Calculated properties

We ran HSE06-D3(BJ)//r²SCAN+rVV10 with a CCSD(T) cluster correction on the etch step (*O)3Si(OH) + HF(g) + H2O(g) → (*O)2SiF(OH) + *OH + H2O(g) (HF breaking the Si-O back bond, with H2O as the proton's relay) on TMS-functionalized amorphous SiO2 with 2.1 O-TMS groups/nm² and 2.1 OH groups/nm² (at the Si that starts bonded to O at 1.60, O at 1.61, O at 1.62 and O at 1.65 Å, whose 1.61 Å bond breaks, 1.45 nm² cell) (remark: r2SCAN+rVV10 missed its lab check on barriers; a higher saddle may lie on the way; a lower path may exist; one patch of a glass that a learned potential made; one site of one small amorphous model) and found that its activation energy from the adsorbed state is 1.55 eV and its transition-state energy relative to the separated reactants is 0.55 eV.